DFT results

With PBE, we obtain for the point defect N_i^× in CoMnNa2As2 (P-4m2, tetragonal) (24-atom simulation cell) (remark: doubtful) a largest shift of a host atom of 0.410 Å.
With optB86b-vdW, we obtain for the (111) surface of L12 MnPt3 (Pm-3m) (11.2 Å film) a spin polarisation near the Fermi level of 7.53 % and a largest spin moment on one atom of 3.869 μB.
Calculations on a thin (0001)-oriented layer of silver (ca. 7 Å thick, outermost silver exchanged for copper) with r2SCAN+SOC yield a work function of 4.55 eV.
With PBEsol, we obtain for a (100) slab of Nb2CN (Imm2, orthorhombic) (8.9 Å thick film) a surface energy of 3.04 J/m².
Calculations on a sheet of TiSnS2Se2 (Pm) (1 layer) with optB88-vdW yield a density of states at the Fermi level of 0.203 states/eV per atom.
Calculations on HfTiO4 (I41/a) with HSE06 (remark: doubtful: it includes the strain energy of another functional's geometry) yield an energy of mixing from HfO2 and TiO2 in the P42/nmc structure of -68.19 meV/atom.
Calculations on the (001) surface of HfTa2C3 (I4/mmm) (13.5 Å film) with r²SCAN yield a density of states within about 0.2 eV of the Fermi level of 0.311 states/eV per atom.
With r²SCAN, we obtain for V substituting for Ta in TaSiC2 (P3m1) (1 in 9) a density of states within about 0.4 eV of the Fermi level of 0.393 states/eV per atom.